Computed values

- corundum-type titanium sesquioxide [R-3c, rhombohedral]: AM05 (remark: doubtful: it includes the strain energy of another functional's geometry) formation energy -3.01 eV/atom; vs observed: formation enthalpy -1520.9 kJ/mol (β, 298 K)
- hexagonal ZnAgHf [P-62m, hexagonal]: HSE06 (remark: doubtful: it includes the strain energy of another functional's geometry) formation energy -0.01 eV/atom
- orthorhombic Ga2Co3Fe3 [Pmmm, orthorhombic]: PBEsol formation energy -0.16 eV/atom
- hexagonal GaTi3Zr3Sb2 [P-62m, hexagonal]: PBEsol formation energy -0.69 eV/atom
- BaSrZn2SiSn [P3m1]: optPBE-vdW (remark: doubtful: it includes the strain energy of another functional's geometry) formation energy -0.49 eV/atom
- orthorhombic Si2CGe [Fmm2, orthorhombic]: r2SCAN+D3(BJ) (remark: doubtful: it includes the strain energy of another functional's geometry) formation energy 0.35 eV/atom
- orthorhombic Sc6Y2Sb7As [Imm2, orthorhombic]: r²SCAN formation energy -1.23 eV/atom
- DyBiV2O8 [I-4m2]: PBEsol formation energy -2.51 eV/atom
- tetragonal Mo4VSi10 [I4/mmm, tetragonal]: TM (remark: doubtful: it includes the strain energy of another functional's geometry) formation energy -0.68 eV/atom
- monoclinic potassium zirconium fluoride (K2ZrF6) [C2/c, monoclinic]: HSE06 formation energy -3.55 eV/atom
- tetragonal Zn4BeS5 [I-4m2, tetragonal]: HSE06 (remark: doubtful: it includes the strain energy of another functional's geometry) formation energy -0.99 eV/atom
- orthorhombic Al4AuPtBa2 [Amm2, orthorhombic]: r²SCAN formation energy -0.72 eV/atom
- orthorhombic SnAg2SrS4 [I222, orthorhombic]: r²SCAN formation energy -0.88 eV/atom
- LaYInGa [F-43m]: PBEsol formation energy -0.54 eV/atom
- monoclinic ZnCdGeO4 [Cm, monoclinic]: AM05 (remark: doubtful: it includes the strain energy of another functional's geometry) formation energy -1.35 eV/atom
- monoclinic Bi3In3TeSe5 [Cm, monoclinic]: r²SCAN formation energy -0.37 eV/atom
- Li4Ba2Cd4SiGe3 [Cm]: PBEsol formation energy -0.41 eV/atom
- Ca2ZrSnPN3 [Pm]: HSE06 (remark: doubtful: it includes the strain energy of another functional's geometry) formation energy -0.80 eV/atom
- Y4P3Sb [Cmmm]: HSE06 (remark: doubtful: it includes the strain energy of another functional's geometry) formation energy -1.69 eV/atom
- Au2AgZn4 [R-3m]: PBEsol formation energy -0.16 eV/atom
- In2Al2N3P [P3m1]: r²SCAN formation energy -0.54 eV/atom
- orthorhombic CdAlMo8Ge2C4 [Imm2, orthorhombic]: r2SCAN+rVV10 (remark: doubtful: it includes the strain energy of another functional's geometry) formation energy -0.09 eV/atom
- orthorhombic Au2Nb [Cmcm, orthorhombic]: rev-vdW-DF2 (remark: doubtful: it includes the strain energy of another functional's geometry) formation energy -0.13 eV/atom
- MnFe6Pt3Ni4 [P4mm]: OFR2 formation energy -0.10 eV/atom
- Ba2SrMg [P4mm]: PBEsol formation energy -0.01 eV/atom
- Y2PdGe2 [P4/mbm]: r²SCAN formation energy -0.97 eV/atom
- hexagonal Ga3Ag2RhY3 [P-62m, hexagonal]: r²SCAN formation energy -0.62 eV/atom
- trigonal Al2CuNi2 [P3m1, trigonal]: PBEsol formation energy -0.35 eV/atom
- VPd2Cu [P4/mmm]: HSE06 (remark: doubtful: it includes the strain energy of another functional's geometry) formation energy -0.24 eV/atom
- monoclinic GaAl2InBP5 [Cm, monoclinic]: PET-OMat-S (machine-learned potential) formation energy -0.26 eV/atom
- MnCoS2 [P-4m2]: r2SCAN+D3(BJ) formation energy -0.51 eV/atom
- monoclinic WMoNb2Se8 [Pm, monoclinic]: PET-MAD-S 1.6 (machine-learned potential) (remark: doubtful: it includes the strain energy of another functional's geometry) formation energy -0.82 eV/atom